Simulation summary

rev-vdW-DF2 predicts that cyclic CH2CH2CH2CH2CH2CH2 adsorbed on the Ru(0001) surface (remark: this method missed its lab check on binding energies) has a G_ads (harmonic), 10 Pa, 200 °C of 0.35 eV, a G_ads (harmonic), 10 Pa, 300 °C of 0.58 eV and a G_ads (harmonic), 10 Pa, 400 °C of 0.81 eV.
PBE0-D3(BJ) predicts that the gas-phase reaction cyclo[C(CH2CH3)(SiCl3)CHCHCHCH] → cyclo[C(CHCH3)CHCHCHCH] + SiHCl3 (remark: not checked against measurements) has an enthalpy change for the reaction at 298 K of 125.1 kJ/mol and a ΔrS(298 K, 1 bar) of 182 J/(mol K).
HSE06 on r²SCAN geometries predicts that an In atom (bonded to 5 O; to 6 O without the defect; 2.48 Å from the defect) at an O vacancy holding two H (charge 0; as two H on metals; the missing O was bonded to 2 In and 1 Ga; nearest metals Ga at 1.9 Å, In at 2.0 Å, In at 2.5 Å, Zn at 3.1 Å and Ga at 3.4 Å) in a-InGaZnO4 obtained at a quenching rate of 3 K ps⁻¹ (remark: such values missed their lab check, which had only other elements; a learned potential made the glass; the sign means little, as η is near 1) has a C_Q(¹¹⁵In) of -321 MHz.
rev-vdW-DF2//r²SCAN+rVV10 gives the reaction O-Hf(C5H5)(NMe2)2* + O3 → O-Hf(C5H5)(NMe2)(NMeCH2-OOOH)* (oxidant's insertion; following O-H* + HfCp(NMe2)3 → O-Hf(C5H5)(NMe2)2* + HNMe2; the grafted Hf is bonded to two O of the surface) on hydroxylated monoclinic HfO2(-111) surface with terminal and bridging OH densities of 2.3 and 2.3 nm⁻², respectively (in-plane supercell area 1.31 nm²) (remark: not checked against measurements; a barrierless path may exist; a higher saddle may lie on the way; an electron probably moves on adsorption; its electronic state is in doubt; one determinant describes ozone poorly; the surface has already gained unpaired spins) an activation barrier from the adsorbed state of 1.00 eV.
ωB97M(2)//PBE0-D3(BJ) predicts that the gas-phase reaction RuCpEt(CO)2 → RuCpEt(CO) + CO (remark: this method missed its lab check) has a DH_298 (bond dissociation enthalpy) of 144.1 kJ/mol.
r²SCAN+rVV10 predicts that one Sb atom on suspended single-layer 1T-ZrS2 with a closest-spaced pair of V_S, one per face (landing site, 46 atoms in the sheet supercell) (remark: the spin state depends on the k-mesh) has a HOMO energy relative to the vacuum level on the atom's side of -5.35 eV and an E_LUMO − E_vac (atom side) of -5.19 eV.
ωB97M-V//ωB97X-D3(BJ) predicts that the gas-phase dissociation Rh(acac)(CO)⁺ → Rh(CO) + acac⁺ (rearranged) (acac: acetylacetonato) (remark: not checked against measurements) has a reaction energy for dissociation at 0 K of 4.15 eV.
ωB97M-V/SMD//B3LYP-D4 predicts that the aqueous cleavage of the Si-O bond of Si(CH2SiH3)(OH)2-OSiH3 (a cluster model of a low-k film or a silane's monolayer) by H3PO4 (3 additional explicit water molecules, 1 M etchant, associative mechanism) (remark: this method missed its lab check) has a ΔE_elec of the reactant complex vs. separated reactants of -50.8 kJ/mol, a ΔE‡_el (separated reactants → TS1, Si-O bond formation) of -12.0 kJ/mol, an Eel(INT1, adduct) − Eel(separated reactants) of -14.2 kJ/mol, an Eel(TS2, H transfer) − Eel(separated reactants) of -4.9 kJ/mol, an electronic energy of the adduct intermediate IM2 with respect to the separated reactants of -14.3 kJ/mol and an electronic energy of the third transition state relative to the separated reactants (Si-O breaks and 2 H transfers) of 20.0 kJ/mol.
ωB97M-V with measured sublimation enthalpies predicts that the reaction 4/3 AlH3(N(CH3)3)(g) + 2 MoOCl3(g) → Mo(s) + MoO2Cl2(g) + 4/3 AlCl3(g) + 4/3 N(CH3)3(g) + 2 H2(g) (remark: this method missed its lab check) has an enthalpy of reaction at 298 K of -4.61 eV.
RPBE predicts that an oxygen adatom on iridium (111) (remark: the same calculation in r2SCAN+rVV10 missed its lab check on barriers) has an Ed (hopping, easiest direction) of 0.464 eV.
transition-state theory on rev-vdW-DF2//r²SCAN+rVV10 predicts that the reaction O-H* + MoOCl4 → O-MoOCl3* + HCl at a full inhibitor layer of aniline (bound by aniline + OH* → C6H6N* + H2O; 4.5 per nm²) on non-crystalline Al2O3 with 7.2 surface OH groups per square nanometer (10 Pa gas pressure, 1.11 nm² cell) (remark: not checked against measurements; from a constrained structure, not a true saddle; one patch of a glass that a learned potential made; the adsorbed precursor is ionized, so this holds only at about one per cell; the slab has a lower form; with estimated vibrations) has a log10 of the net rate per site in s⁻¹ at 250 °C, ignoring competing reactions of -27.3, a log10 of the net rate per site in s⁻¹ at 400 °C, ignoring competing reactions of -21.3 and a log10 of the net rate per site in s⁻¹ at 550 °C, ignoring competing reactions of -17.5.
HSE06 at r²SCAN's lattice predicts that a boron–carbon defect pair (B_{C}–C_{i}) in 4H-CSi (space group P6_3mc) (4H polytype, charge -1, Cs symmetry, local vibrational mode: the 3rd highest of 3 found about its light atoms, in a phonon gap) (remark: its lab check passed, but had no case like this) has a harmonic frequency ω of 655 cm-1.